{"formula": "Cs1 F4 N4 Rb1 Re2", "sg": "C2", "xc": "DFT-PBE", "remark": "doubtful: it includes the strain energy of another functional's geometry", "formation energy per atom [eV atom⁻¹]": -1.11}
{"formula": "C2 Hf4 N3 Zr1", "sg": "Imm2", "case": "(010) surface, 6.9 Å film", "xc": "DFT-PBE", "E_vac − EF [eV]": 2.62}
{"formula": "C3 Ti2 Zr1", "sg": "P-3m1", "case": "neutral C vacancy (next to 6 Ti), 24-atom cell", "xc": "DFT-PBE", "D(E) averaged from about 0.4 eV below to about 0.4 eV above EF [states/eV per atom]": 0.254}
{"formula": "Ni2 Th1", "sg": "Fd-3m", "case": "neutral Th vacancy, 24-atom cell, Th-rich", "xc": "DFT-PBEsol", "defect formation energy [eV]": -0.89}
{"formula": "Ge1 Hf2 N4", "sg": "Imma", "xc": "vdW-DF-C09", "directionally averaged hole effective mass (harmonic mean) [mₑ]": 0.558}
{"formula": "Ge1 Pt2 Si1", "case": "(100)-oriented film, about 8 Å thick ({110} on the underlying tetragonal axes), with Ta for the outermost Ge", "xc": "DFT (LDA)", "D(E) averaged from about 0.2 eV below to about 0.2 eV above EF [states/eV per atom]": 0.466}
{"formula": "HfTiSe2Te2", "sg": "P2/m", "case": "Br substituting for Se, 1 in 8", "xc": "optB88-vdW", "D(E) averaged from about 0.4 eV below to about 0.4 eV above EF [states/eV per atom]": 0.334}
{"formula": "C", "sg": "Fd-3m", "case": "(110) surface, 16.4 Å film, hydrogen-capped", "xc": "rSCAN", "remark": "doubtful: it includes the strain energy of another functional's geometry", "surface energy γ relative to the bulk crystal and gas-phase H2 [J/m²]": -0.902}
{"formula": "tetragonal ZrO2", "case": "(100) surface, 7.2 Å film", "xc": "DFT-PBE", "average nearest-neighbour interatomic distance [Å]": 2.022, "z_max − z_min of the slab's atomic positions [Å]": 5.701, "shortest nearest-neighbor distance [Å]": 2.006}
{"formula": "Ag1 Ge1 Li2", "sg": "Fm-3m", "case": "(110) surface, 6.6 Å film", "xc": "DFT-PBEsol", "D(E) averaged from about 0.2 eV below to about 0.2 eV above EF [states/eV per atom]": 0.386}
{"formula": "Ge2 O8 Si1 Sn1", "sg": "Pmmm", "xc": "DFT (r2SCAN)", "directionally averaged hole effective mass (harmonic mean) [mₑ]": 1.557}
{"formula": "Si5 Sn1", "sg": "P2/m", "case": "substitutional In impurity at the Sn site, 1 in 4", "xc": "DFT-PBE", "unit-cell parameter a [Å]": 5.697, "lattice parameter b [Å]": 3.944, "c-axis length [Å]": 12.03, "average distance from the dopant site to its 4 nearest neighbors [Å]": 2.616, "relative change in volume per atom [%]": -0.275}